DFT results

Calculations on a single Ru adatom at a B step (with a triangular microfacet) of Cu(111) with transition-state theory on r²SCAN+rVV10 (remark: this method missed its lab check on barriers; the adatom is metastable, as it's lower once it enters or rearranges the surface; the prefactor is assumed, and may be tenfold off; only a scale, as the barrier is under 3 kT) yield a per-path rate constant for interlayer exchange down the step at 25 °C of 4.3e+11 s⁻¹, a per-path rate constant for interlayer exchange down the step at 100 °C of 5.4e+11 s⁻¹, a per-path rate constant for interlayer exchange down the step at 250 °C of 7e+11 s⁻¹ and a per-path rate constant for interlayer exchange down the step at 400 °C of 8.1e+11 s⁻¹. Calculations on an isolated Ru adatom at the A step of stepped Ru(0001), the step having a square microfacet and Ta in every third edge site with transition-state theory on PBEsol (remark: the same calculation in r2SCAN+rVV10 missed its lab check on barriers; the added element's arrangement is assumed; the prefactor is assumed, and may be tenfold off) yield a per-path rate constant for interlayer exchange down the step at 25 °C of 2600 s⁻¹, a per-path rate constant for interlayer exchange down the step at 100 °C of 170000 s⁻¹, a per-path rate constant for interlayer exchange down the step at 250 °C of 2.1e+07 s⁻¹ and a per-path rate constant for interlayer exchange down the step at 400 °C of 3.1e+08 s⁻¹. With transition-state theory on RPBE with r²SCAN+rVV10's prefactor, we obtain for stepped Mo(110) with a single Mo adatom and a close-packed step having Si at every second edge position (remark: the same calculation in r2SCAN+rVV10 missed its lab check on barriers; the adatom is metastable, as it's lower once it enters or rearranges the surface; the added element's arrangement is assumed; the prefactor is assumed, and may be tenfold off) a per-path rate constant for interlayer exchange down the step at 25 °C of 1.4 s⁻¹, a per-path rate constant for interlayer exchange down the step at 100 °C of 380 s⁻¹, a per-path rate constant for interlayer exchange down the step at 250 °C of 230000 s⁻¹ and a per-path rate constant for interlayer exchange down the step at 400 °C of 8.1e+06 s⁻¹. With transition-state theory on PBEsol with r²SCAN+rVV10's prefactor, we obtain for a single Cu atom adsorbed at the B step edge (triangular microfacet) of Al(111) (remark: the same calculation in r2SCAN+rVV10 missed its lab check on barriers; the prefactor is assumed, and may be tenfold off; only a scale, as the barrier is under 3 kT) a per-path rate constant for interlayer exchange down the step at 25 °C of 2.1e+12 s⁻¹, a per-path rate constant for interlayer exchange down the step at 100 °C of 2.2e+12 s⁻¹, a per-path rate constant for interlayer exchange down the step at 250 °C of 2.3e+12 s⁻¹ and a per-path rate constant for interlayer exchange down the step at 400 °C of 2.4e+12 s⁻¹. With transition-state theory on r²SCAN+rVV10 with PBEsol's prefactor, we obtain for a single W adatom at an A step (with a square microfacet) of Pt(111) (remark: this method missed its lab check on barriers; the adatom is metastable, as it's lower once it enters or rearranges the surface; the slab's magnetism may be an artefact; the prefactor is assumed, and may be tenfold off; only a scale, as the barrier is under 3 kT) a per-path rate constant for interlayer exchange down the step at 25 °C of 2.1e+12 s⁻¹, a per-path rate constant for interlayer exchange down the step at 100 °C of 2.4e+12 s⁻¹, a per-path rate constant for interlayer exchange down the step at 250 °C of 2.8e+12 s⁻¹ and a per-path rate constant for interlayer exchange down the step at 400 °C of 3.1e+12 s⁻¹. With transition-state theory on PBEsol with r²SCAN+rVV10's prefactor, we obtain for a single Ir adatom at a B-type step on Ir(111) with 50% Zn in the edge row, at every other site (remark: the same calculation in r2SCAN+rVV10 missed its lab check on barriers; the adatom is metastable, as it's lower once it enters or rearranges the surface; the added element's arrangement is assumed; the prefactor is assumed, and may be tenfold off) a per-path rate constant for interlayer exchange down the step at 25 °C of 3.5e+07 s⁻¹, a per-path rate constant for interlayer exchange down the step at 100 °C of 3.2e+08 s⁻¹, a per-path rate constant for interlayer exchange down the step at 250 °C of 4.1e+09 s⁻¹ and a per-path rate constant for interlayer exchange down the step at 400 °C of 1.7e+10 s⁻¹. With transition-state theory on PBEsol with r²SCAN+rVV10's prefactor, we obtain for a single Cu adatom at a B step (with a triangular microfacet) of Au(111) (remark: the same calculation in r2SCAN+rVV10 missed its lab check on barriers; the prefactor is assumed, and may be tenfold off) a per-path rate constant for interlayer exchange down the step at 25 °C of 7e+07 s⁻¹, a per-path rate constant for interlayer exchange down the step at 100 °C of 5.8e+08 s⁻¹, a per-path rate constant for interlayer exchange down the step at 250 °C of 6.5e+09 s⁻¹ and a per-path rate constant for interlayer exchange down the step at 400 °C of 2.5e+10 s⁻¹. Calculations on a single Mo atom adsorbed at the B step edge (triangular microfacet) of Rh(111) with transition-state theory on r²SCAN+rVV10 with PBEsol's prefactor (remark: this method missed its lab check on barriers; the adatom is metastable, as it's lower once it enters or rearranges the surface; the slab's magnetism may be an artefact; the prefactor is assumed, and may be tenfold off; only a scale, as the barrier is under 3 kT) yield a per-path rate constant for interlayer exchange down the step at 25 °C of 3.9e+11 s⁻¹, a per-path rate constant for interlayer exchange down the step at 100 °C of 6e+11 s⁻¹, a per-path rate constant for interlayer exchange down the step at 250 °C of 9.8e+11 s⁻¹ and a per-path rate constant for interlayer exchange down the step at 400 °C of 1.3e+12 s⁻¹.